DFT results

crystal  space group  case  theory  remark  static relative permittivity
CdZn2Se3  Imm2  pressurized to 1 GPa  PBEsol  doubtful  10.6
Ba2AlO3Br  P4/nmm  -  PBEsol  -  13.4
Be2CdZn2S5  R3m  -  r2SCAN  -  8.6
KAlSbH  R3m  -  r2SCAN  -  9.1
Mg4BiAsN6  Cm  -  r2SCAN  -  9.9
Mg3Zn2O5  R-3m  -  PBEsol  -  14.9
CsInW2O8  P-3m1  -  r2SCAN  -  5.6
GaAl3P2Sb2  P-4m2  +2% strain along [001], no Poisson relaxation  r2SCAN  doubtful  11.8
LaGa3O6  Pc  -  PBEsol  -  22.6
KAgF2  P6_3/mmc  -  r²SCAN+D3(BJ)  -  7.1
CsRb4AgO2Te  P4/mmm  -  r2SCAN  -  7.7
CaMgS2  P4/mmm  -  PBEsol  -  21.2